r2SCAN with semicore states run on amorphous In-Zn oxide (In:Zn = 1:1), Zn atom (bonded to 4 O at 1.94 to 2.05 Å), defect-free, quenched sample 2 (remark: such values missed their lab check; a learned potential made the glass; the sign means little, as η is near 1) finished: ⁶⁷Zn C_Q = 15.7 MHz
r2SCAN+rVV10 run on atomic F adsorbed on Mo(110), with half a layer of O in threefold hollows (2×1), coverage 0.89 per nm² finished: deformation energy of the surface = 0.12 eV, adsorbate-slab interaction energy, excluding deformation energies = -5.02 eV, nonlocal correlation contribution to the adsorption energy (dispersion) = -0.11 eV, change in zero-point vibrational energy on adsorption = 0.05 eV, highest harmonic wavenumber of the adsorbate = 435 cm⁻¹
r2SCAN+rVV10 run on clean NiAl(110) surface, surface Al atom (bonded to 6 Ni and 2 Al, and to C of the adsorbate; 0.2 Å above the adsorbate-free surface's top heavy atom) beside intact adsorbed CF3, coverage 1.08 per nm² (remark: at best metastable, as a reacted form is lower) finished: shortest Al-Ni bond distance = 2.54 Å, longest Al–Ni bond = 2.65 Å, minimum bond distance r_min(Al–Al) = 2.89 Å, largest bond length d(Al–Al) = 2.90 Å, Al(surface)-C(adsorbate) bond distance = 2.08 Å
ωB97M-V/SMD//B3LYP-D4 with no outer waters run on aqueous conversion of [Mn(OH)3(H2O)3] (octahedral, quintet) to [Mn(OH)3(H2O)] (square planar, quintet), balanced by liquid water (remark: not checked against measurements) finished: standard Gibbs free energy change at 25 °C = 17.5 kJ/mol
r2SCAN meta-GGA run on HfO2 (Pca21), interstitial Br, in the lowest form on its migration path (remark: a rival form or path lies close; not checked against measurements) finished: minimum eigenvalue of the elastic dipole tensor P(q = +1), electron chemical potential at the VBM (positive for a defect that expands the host) = 15.9 eV, intermediate principal component of the defect elastic dipole in charge state +1, Fermi energy at the valence-band maximum, positive for a defect that expands the host = 30.5 eV, largest principal value of the elastic dipole tensor in charge state +1 with the Fermi level at the VBM (positive for lattice expansion) = 33.8 eV
rev-vdW-DF2 run on the reaction C2H4* → 2 CH2* on Al-terminated θ-CuAl2(001) (remark: the surface itself rearranges) finished: TS bond distance of the cleaving C–C bond = 2.15 Å, ν‡ (magnitude of the imaginary frequency, fixed slab) = 431 cm⁻¹, net atomic Bader charges summed over the adsorbate in the transition state = -1.93 e, zero-point energy correction to the forward activation energy = -0.09 eV
LAK ΔSCF on r2SCAN geometries run on amorphous mixed oxide of indium, gallium and zinc in the atomic proportions 5:1:6, Zn atom (neighbours O at 1.95, 2.03, 2.03 and 2.06 Å; nearest metal In at 2.97 Å; 3.75 Å from the defect) at an O vacancy (charge +2; the missing O was bonded to 4 In; nearest metals In at 1.8 Å, In at 2.2 Å, In at 2.2 Å, In at 2.8 Å and In at 3.6 Å) (remark: not checked against measurements; a learned potential made the glass; includes a lasting rearrangement of the glass; without the cell's charged background, about 0.2 eV higher per unit of positive charge) finished: core-electron binding energy shift ΔCEBE of Zn 2p from the Zn mean in the defect-free film = 0.60 eV
PBEsol + a Boltzmann size-effect model run on L12 Cu3Au, averaged over orientations, single crystal with fully diffuse surfaces (remark: not checked against measurements; its bulk resistivity comes from a calculation that missed its lab check) finished: 295 K resistivity of a square nanowire, 5 nm × 5 nm cross-section = 21.9 uOhm cm, 295 K resistivity of a square nanowire, 10 nm × 10 nm cross-section = 12.6 uOhm cm, 295 K resistivity of a square nanowire, 20 nm × 20 nm cross-section = 7.85 uOhm cm, 295 K resistivity of a square nanowire, 50 nm × 50 nm cross-section = 4.94 uOhm cm
PBEsol (partly with r2SCAN force constants) + T-matrix and Boltzmann transport run on bixbyite In2O3 (Ia-3), interstitial Al, charge +3, no free-carrier scattering (remark: the same calculation in r2SCAN missed its lab check on dopants that give free carriers; the defect's scattering is probably a little low) finished: defect density required to reduce the lattice thermal conductivity by 10% at 300 K = 1.4e+19 cm^-3, defect density required to reduce the lattice thermal conductivity by 50% at 300 K = 2.5e+20 cm^-3
ωB97X-D3(BJ) run on abstraction HfCl4(g) + SiCl3(g) → HfCl3(g) + SiCl4(g) finished: ΔS_rxn at 298 K and 1 bar = -9.3 J/(mol K), vibrational zero-point term in ΔrH = 1.8 kJ/mol
harmonic transition-state theory on r2SCAN+rVV10//rev-vdW-DF2 run on elementary step Ti(CH3CH(CH3)OH)(NH)* → Ti(NH)* + CH3CH(CH3)OH* over N–Ti-terminated TiN(100) (remark: the same calculation in rev-vdW-DF2 missed its lab check on barriers) finished: log10 k_fwd (s⁻¹) at 200 °C = 3.1, log10 k_fwd (s⁻¹) at 300 °C = 4.9, log10 k_fwd (s⁻¹) at 400 °C = 6.2, log10 of the reverse rate constant in s⁻¹ at 300 °C, per site at unit coverages = 11.2
r2SCAN on HSE06 geometries run on InGaZnO4 (IGZO) (P2/m), complex of a Ga vacancy and an interstitial H atom, Ga and Zn ordered in rows, charge -1, spin 1/2, about C1 symmetry, nucleus: O with 1 Ga at 1.89 Å and 1 Zn at 2.00 Å, with the most spin (remark: this charge is never the stable one) finished: ¹⁷O quadrupolar coupling constant CQ = -10.2 MHz, spin-up minus spin-down electron count in the atom's Voronoi cell = 0.649 electrons
CCSD(T)//PBE0-D3(BJ) run on the gas-phase reaction Ge(OEt)4 → Ge(OEt)3 + OEt (remark: not checked against measurements) finished: DH_298 (bond dissociation enthalpy) = 401.5 kJ/mol
r2SCAN meta-GGA run on amorphous In-Ga oxide (In:Ga = 1:1), O atom (bonded to 2 In and 1 Ga; 3.77 Å from the defect) at an O vacancy (charge 0; the missing O was bonded to 1 In and 2 Ga; nearest metals Ga at 1.6 Å, In at 2.2 Å, Ga at 3.1 Å, Ga at 3.7 Å and In at 3.8 Å) (remark: such values missed their lab check; a learned potential made the glass) finished: C_Q (e²qQ/h) of ¹⁷O = 4.82 MHz, quadrupolar asymmetry = 0.77
r2SCAN meta-GGA run on antipolar orthorhombic Hf0.5Zr0.5O2 (Pbca) with 12.5% of the cations replaced by Nb and 6.25% of the anions by N, stress-free, one quasi-random Hf14Zr14Nb4O60N4 cell (remark: not checked against measurements) finished: pseudocubic short-axis length = 5.006 Å, intermediate edge length of the pseudocubic cell = 5.073 Å, longest cell edge in the pseudocubic setting = 5.236 Å
RPBE//rev-vdW-DF2 run on elementary step CH2CHC* → CHCHC* + H* on the Si-terminated (011) surface of IrSi (axes b < a < c) finished: energy barrier for the surface reaction from the adsorbed initial state = 0.96 eV
r2SCAN meta-GGA run on S substitution for Si at the (110) TB in MnP-type NiSi, substituting for Si 1.9 Å from the boundary plane, one solute atom per 0.68 nm² (remark: not checked against measurements) finished: energy of the segregated solute minus that of the solute on a substitutional site in bulk NiSi = -0.16 eV
PBE0-D3(BJ)/SMD//B3LYP-D4 with 12 explicit outer waters run on aqueous acid–base equilibrium [NbO(C6H5O2)(OH)2(H2O)] ⇌ H⁺ + [NbO(C6H4O2)(OH)2(H2O)]⁻, ligand, in any protonation state: catecholate (remark: the same calculation in ωB97M-V/SMD missed its lab check; the method's mean absolute error on like measurements is 2.2 log units) finished: −log Ka at 25 °C = 1.8
RPBE + dilute-defect thermodynamics with r2SCAN vibrations run on RuAl (ruthenium aluminide) (Pm-3m), Ru vacancy (remark: the same calculation in r2SCAN missed its lab check on diffusion in compounds; uses lower magnetic states in which it wasn't relaxed) finished: log10 ceq (per lattice site) at 400 °C, stoichiometric composition = -9.9, lg cd at thermal equilibrium, 400 °C, +0.2 at.% Al off stoichiometry, cd per lattice site = -7.5, lg cd at thermal equilibrium, 400 °C, +0.2 at.% Ru off stoichiometry, cd per lattice site = -12.2
PBEsol on rescaled r2SCAN geometries run on Ta (Im-3m), C trapped at a vacancy, C next to 6 Ta (remark: not checked against measurements) finished: vacancy trapping energy of interstitial carbon neglecting zero-point energy (positive when trapping is favorable) = 0.47 eV, zero-point-corrected vacancy binding energy E_bind of interstitial C (ZPE from r2SCAN, positive when binding is favorable) = 0.48 eV
ωB97X-D3(BJ) run on gaseous Al(OAc)2⁻, singlet, rearranged, anion of: bis(acetato)aluminium finished: charge on the Al atom from Hirshfeld population analysis (HPA) = -0.01 e
r2SCAN+rVV10//rev-vdW-DF2 run on CCHCHCCHC adsorbed on the Ru(0001) surface precovered with 9.8 × 10^14 O atoms/cm², 1.02 nm² cell (remark: the same calculation in rev-vdW-DF2 missed its lab check on clean surfaces) finished: E_form using CH4 gas and H2 gas as references = 8.33 eV, change in E_ads with respect to the pristine surface (positive = less strongly bound) = 2.42 eV
r2SCAN+rVV10 run on H-passivated Si(001)-2×1, loss peak (mostly the Si-H stretch of SiH2 bonded to two Si; the lower in wavenumber of 2 such) in the infrared difference spectrum (after less before, reacting groups only, field normal to the surface, 20 cm-1 line width) of the step H* + H* → H2(g) (with both atoms from the first of two neighbouring top atoms that aren't dimerised (SiH-H and GeH-H); each site atom also has an outer H), 2.4 nm² cell (remark: the product may have lower forms) finished: harmonic wavenumber = 2162 cm⁻¹
r2SCAN meta-GGA run on Nb4AlC3 (P63/mmc), r2SCAN structure finished: (ρ₀λ)_a, constant mean free path = 18.6 ×10⁻¹⁶ Ω m², product of bulk resistivity and electron mean free path for current along c, with constant mean free path = 38.3 ×10⁻¹⁶ Ω m², ratio λ/⟨σ⟩ of mean free path to direction-averaged conductivity (constant λ) = 22.5 ×10⁻¹⁶ Ω m²
HSE06-D3//r2SCAN+rVV10 run on HfCl4/Si0.5Ge0.5(100) with OH bonded to the dimer Si and H bonded to the dimer Ge, alternating from side to side along the row, coverage 0.82 per nm², intact (remark: not checked against measurements; one random arrangement of the alloy) finished: adsorption energy E_ads (negative = exothermic) = -1.36 eV
transition-state theory on HSE06-D3(BJ)//r2SCAN+rVV10 run on amorphous SiO2 with 4.1 OH per nm², reaction O-[C6H12BO2]* + MoCl5 → O-MoCl4* + [C6H12BO2]Cl at a full inhibitor layer of pinacolborane (bound by HBpin + H* → BC6H12O2* + H2; 2.8 per nm²), 1.45 nm² cell, gas at 10 Pa (remark: not checked against measurements; one patch of a glass that a learned potential made; the reference layer relaxed to a lower form; the slab has a lower form; with estimated vibrations) finished: Arrhenius activation energy of the surface reaction starting from the adsorbed state at 400 °C = 2.22 eV, log10 of the rate constant from the adsorbed state in s⁻¹ at 400 °C = -4.4, log kb (base 10, backward reaction, s⁻¹) at 400 °C = 6.7, log10 of the reactive uptake coefficient at 400 °C = -16.4
r2SCAN+rVV10 run on initially bare wurtzite ZnO(10-10), after adsorbing 4.5 HCl per nm², removal of one surface atom as H2O(g), 1.34 nm² cell (remark: not checked against measurements; an upper bound) finished: energy required for removal at the least strongly held site found, any ligands being taken from the surface = 2.12 eV
LAK on r2SCAN geometries run on amorphous In-Ga-Zn oxide (In:Ga:Zn = 4:2:3), Zn atom (bonded to 4 O; 2.38 Å from the defect) at interstitial H (charge -1; as H on metal; nearest metals In at 1.8 Å, In at 2.2 Å, Zn at 2.4 Å, In at 2.5 Å and In at 3.1 Å) (remark: such values missed their lab check; a learned potential made the glass; usually not the lowest form at this charge; the sign means little, as η is near 1) finished: ⁶⁷Zn C_Q = 20.5 MHz
HSE06+rVV10 on r2SCAN+rVV10 geometries run on one Mn atom on suspended single-layer 1T-PtSe2 with a closest-spaced pair of V_Se, one per face (remark: not checked against measurements; leaving the opening costs more) finished: out-of-plane migration barrier through the layer from the landing site = 0.87 eV
r2SCAN meta-GGA run on interstitial O at the coincidence interface of Al-terminated θ-CuAl2(001) with Ti(0001), one solute atom per 1.08 nm², matched at 3:15 surface cells, rotated by 15°, Ti strained by 0.1% and -3.6% (remark: not checked against measurements; an idealized interface, with no sites tried inside the Ti; the partner has distorted; the host has moments that may be an artifact; the interface was relaxed in a higher electronic state) finished: E_seg,min (bulk interstitial reference in CuAl2, negative = bound) = -1.25 eV
RPBE//r2SCAN+rVV10 run on F/NH-terminated β-Si3N4(0001) (6.0 F/nm², 6.0 NH/nm²), reaction Si* + F* + HCl(g) → SiCl* + HF(g) at a top Si atom (originally bonded to 3 N and 1 F), 1.50 nm² cell (remark: not checked against measurements) finished: ΔE_uptake of the ligand = 0.70 eV
r2SCAN+rVV10//rev-vdW-DF2 run on the reaction CH2OH* → HCHO* + H* on Si-terminated NiSi2(111) (remark: the same calculation in rev-vdW-DF2 missed its lab check) finished: energy barrier for the surface reaction from the adsorbed initial state = 1.08 eV